DFT results

r2SCAN-L run on CaB2NbO6 (R-3, rhombohedral), neutral vacancy on the Ca sublattice, 40-atom cell finished: mean density of states in a window of roughly ±0.4 eV centred on EF = 0.485 states/eV per atom
DFT-LDA run on ordered Ge0.5Si0.5O2 (P2221, orthorhombic), neutral vacancy on the O sublattice (next to 2 Si), 24-atom cell, from the pure elements (remark: doubtful: it includes the strain energy of another functional's geometry) finished: formation energy E_f = 5.7 eV
AM05 run on RhIr3La2Si4 (P-4m2, tetragonal), neutral antisite Ir on the Rh sublattice, 40-atom cell, from the pure elements (remark: doubtful: it includes the strain energy of another functional's geometry) finished: formation energy E_f = 0.1 eV
GGA-PBEsol run on (001)-oriented InI2 surface (Pnna, orthorhombic), 16.6 Å film finished: electron affinity = 4.4 eV
PBEsol+DMFT run on CrB-type NbB (Cmcm, orthorhombic) finished: largest persistent d-electron local moment in the paramagnet = 0.083 μB, largest instantaneous d-electron local moment = 1.683 μB, ratio of the quasiparticle effective mass to the band mass = 1.069
optB88-vdW run on (101)-oriented Al5CuRh4 surface (P4/mmm, tetragonal), 11.6 Å film (remark: doubtful: it includes the strain energy of another functional's geometry) finished: E_surf = 2.6 J m⁻²
r2SCAN meta-GGA run on Sn2In3Sr3GeH3 (R3, rhombohedral) finished: calculated density = 5.341 g/cm³, average distance from each atom to its closest neighbor = 2.312 angstrom, unit-cell parameter a = 7.947 angstrom, lattice constant c = 15.70 angstrom, mean interatomic distance between germanium and its 3 nearest neighbouring atoms = 2.658 angstrom, mean interatomic distance between tin and its 3 nearest neighbouring atoms = 2.815 angstrom
GGA-PBEsol run on FeCoPtNi5 (P4/mmm), neutral Fe vacancy, 32-atom cell, from the pure elements finished: formation energy E_f = 2.1 eV